r²SCAN gives a (11-20) slab of hexagonal LaAgPb (P6_3mc) (7.3 Å thin film) a density of states within about 0.2 eV of the Fermi level of 0.373 states/eV per atom.
PBEsol gives a neutral La-on-Zn antisite in CaLa2Zn (Immm) (36-atom cell) a density of states within about 0.4 eV of the Fermi level of 1.088 states/eV per atom.
r²SCAN predicts that rhombohedral FePbO3 (R-3) has a calculated band gap of 0.00 eV.
HSE06 gives YTiCu5Pd (Pmm2) a formation energy of -0.24 eV/atom.
HSE06+D3(BJ) gives the neutral Va_{S} defect (site 6 of 7) in triclinic ZrSn3S7Se (P1) (24-atom host supercell) a net spin moment of the cell of 0.000 μB and a largest spin moment on one atom of 0.000 μB.
r²SCAN+SOC gives monoclinic Ge5Si2 (Cm) a calculated widest gap near the Fermi level of 0.565 eV and a calculated gap between filled and empty levels of 0.565 eV.
TM gives trigonal SnGeSeTe (P3m1) a calculated widest gap near the Fermi level of 0.304 eV and a calculated gap between filled and empty levels of 0.304 eV.
PBEsol gives a (101)-oriented film of Ti4PtZn (thickness ~9 Å, Mn replacing the outermost Ti atoms) a mean distance to the nearest neighbour of 2.592 Å, a height between the outermost atoms of 7.405 Å and a distance from a replaced site to the nearest atom of the rest of the film of 2.524 Å.